Simulation summary

Si(001) 2×1 surface without co-adsorbates, reaction Ge2H5* → GeH2* + GeH3* (decomposition of an adsorbed fragment; the group's GeH3 moves to a surface Si atom that is two bonds from its site, and its Ge atom bonds to a surface Si atom that is three or more bonds from its site) at the two atoms of one dimer (Si-Ge2H5 and Si-H), slab model with a 2.36 nm² lateral cell by r²SCAN+rVV10 (remark: not checked against measurements; the surface rearranged as it relaxed) -> reaction energy to the product, at the best site found -0.83 eV
Sn in place of Nb at the 180° domain wall on (11-20) in R3c LiNbO3, the Y wall, charge -1, defect at (0.5, 0.5, 0.5) of the non-polar parent's rhombohedral cell, one defect per 82 Å² of wall by r²SCAN on r²SCAN+rVV10 geometries (remark: not checked against measurements; uncorrected for its images' field, which can attract the wall) -> barrier to the wall stepping through the defect in the more favorable direction 0.125 eV, barrier to the wall stepping through the defect in the less favorable direction 0.126 eV, overall barrier to wall passage through the defect, lower-barrier direction 0.381 eV, ΔE_barrier for the DW to pass the defect, overall, harder direction 0.384 eV
fluorosilicate glass (SiOF) with 7% F (modelled as Si36F8O68), reaction Si-F + H2O → Si-OH + HF of one molecule with one Si-F bond, mean over 3 typical bonds by rev-vdW-DF2 on r²SCAN+rVV10 geometries (remark: barely checked against measurements; the glass is a bond-switching model; probably about 0.2 eV too low, to judge by coupled cluster on molecules) -> ΔE‡ (relative to the separated gas molecule and glass) 0.87 eV, activation energy relative to the molecule's lowest-energy state next to the bond 1.09 eV
reaction Si3H8* + I* → SiH3SiH2SiH2* + HI* on Sc/Si-terminated ScSi(010) (axes c < a < b) by optB88-vdW//rev-vdW-DF2 (remark: the same calculation in rev-vdW-DF2 missed its lab check; the program warned about an electronic state; only an estimate, as no saddle converged) -> activation energy relative to the separately adsorbed reactants 2.54 eV